We ran MACE-MPA-0 (machine-learned potential) on Zn6S2Se3Te [P3m1] (remark: without LO-TO splitting) and found that its highest phonon wavenumber at q = 0 (without LO–TO splitting) is 293 cm-1.